{"compound": "Al2In2NPAs2", "space_group": "Amm2", "method": "PBEsol", "formation energy per atom [eV/atom]": -0.27}
{"compound": "Mn5WZr4", "space_group": "P4/mmm", "method": "PBEsol", "formation energy per atom [eV/atom]": -0.05}
{"compound": "SnNiIr2", "space_group": "P4/mmm", "method": "HSE06", "remark": "doubtful: it includes the strain energy of another functional's geometry", "formation energy per atom [eV/atom]": -0.08}
{"compound": "Al6Co5Ag", "space_group": "Cmmm", "method": "PBEsol", "formation energy per atom [eV/atom]": -0.47}
{"compound": "Zn2MgSeTe2", "space_group": "P3m1", "method": "r²SCAN", "formation energy per atom [eV/atom]": -0.78}
{"compound": "ZnSn2CdO4", "space_group": "Imm2", "method": "rev-vdW-DF2", "formation energy per atom [eV/atom]": -1.21}
{"compound": "CCl3F", "space_group": "Pnma", "method": "HSE06+D3(BJ)", "remark": "doubtful: it includes the strain energy of another functional's geometry", "formation energy per atom [eV/atom]": -0.69}
{"compound": "IrSr2O4", "space_group": "I4/mmm", "method": "r²SCAN", "formation energy per atom [eV/atom]": -2.18}